We ran LC-ωPBE-D3(BJ)/SMD//B3LYP-D4 on the aqueous reaction between HF and Si(OH)3-CH2SiH3 (a cluster analogue of SiC or SiCO) that breaks the Si–C linkage (1 M etchant, +3 explicit H2O, dissociative route) (remark: this method missed its lab check) and found that its ΔG‡ at 25 °C (maximum rise in G from the reactants or any prior minimum) is 157.5 kJ/mol and its common logarithm of the transition-state theory (TST) rate per bond per second in 1 molar etchant at 25 °C is -14.8.

When the aqueous cleavage of the Si-N bond of Si(NH2)2F-NHSiH3 (a cluster model of silicon nitride) by HF2⁻ (3 further explicit waters, etchant at 1 mol/L, an alternative to the lowest path found, associative path) is calculated with DLPNO-CCSD(T)/CBS//B3LYP-D4 plus ωB97M-V/SMD solvation (remark: this method missed its lab check; ωB97M-V's Si-N barriers are far below those from measured etch rates), the ΔG‡ at 25 °C (maximum rise in G from the reactants or any prior minimum) is 74.7 kJ/mol.

When the hydrolytic breaking of the Si-Si bond by aqueous acid (H3O⁺) in silicon modeled as the cluster SiH(SiH3)(OH)-SiH3 (3 added explicit waters, c(etchant) = 1 mol/L, along the associative path) is calculated with ωB97M-V/C-PCM//B3LYP-D4 (remark: this method missed its lab check; probably too high, as the hydronium must stay beside the bond), the ΔG‡ at 25 °C (maximum rise in G from the reactants or any prior minimum) is 171.2 kJ/mol and the common logarithm of the transition-state theory (TST) rate per bond per second in 1 molar etchant at 25 °C is -17.2.

We ran PBE0-D3(BJ)/SMD//B3LYP-D4 on Ge–Si oxidation by H2O2(aq) in SiGe modeled as the GeH(GeH3)2-SiH3 cluster (3 extra explicit H2O, [etchant] = 1 M, one-step oxidation, not the lowest path found) (remark: this method missed its lab check; ωB97M-V's barriers for Ge and SiGe are far above those from measured etch rates) and found that its ΔG‡ at 25 °C (maximum rise in G from the reactants or any prior minimum) is 117.1 kJ/mol.

When the aqueous cleavage of the Si-Si bond of Si(SiH3)F2-SiH3 (a cluster model of silicon) by NH3 (3 further explicit waters, etchant at 1 mol/L, associative path) is calculated with LC-ωPBE-D3(BJ)/SMD//B3LYP-D4 (remark: this method missed its lab check), the activation free energy at 25 °C (largest rise from the reactants or any earlier minimum, on or off the pathway) is 121.1 kJ/mol and the common logarithm of the transition-state theory (TST) rate per bond per second in 1 molar etchant at 25 °C is -8.4.

When the aqueous cleavage of the Si-H bond of Si(OSiH3)(SiH3)(OH)-H (a cluster model of silicon with oxygen) by OH⁻ (3 added explicit waters, c(etchant) = 1 mol/L, along the associative path) is calculated with LC-ωPBE-D3(BJ)/SMD//B3LYP-D4 (remark: this method missed its lab check), the ΔG‡ at 25 °C (maximum rise in G from the reactants or any prior minimum) is 47.4 kJ/mol and the common logarithm of the transition-state theory (TST) rate per bond per second in 1 molar etchant at 25 °C is 4.5.

We ran PBE0-D3(BJ)/SMD//B3LYP-D4 on cleavage of the Si–O bond in Si(CH3)2(OH)-OH, a molecular model of low-k organosilicate glass, by the F⁻ ion in water (3 added explicit waters, c(etchant) = 1 mol/L, along the associative path) (remark: this method missed its lab check) and found that its ΔG‡ at 25 °C (maximum rise in G from the reactants or any prior minimum) is 96.7 kJ/mol and its common logarithm of the transition-state theory (TST) rate per bond per second in 1 molar etchant at 25 °C is -4.1.

We ran PBE0-D3(BJ)/SMD//B3LYP-D4 on the aqueous cleavage of the Si-Si bond of SiH2(OH)-SiH(SiH3)2 (a cluster model of silicon) by HF (3 further explicit waters, etchant at 1 mol/L, associative path) (remark: this method missed its lab check) and found that its ΔG‡ at 25 °C (maximum rise in G from the reactants or any prior minimum) is 70.9 kJ/mol and its common logarithm of the transition-state theory (TST) rate per bond per second in 1 molar etchant at 25 °C is 0.4.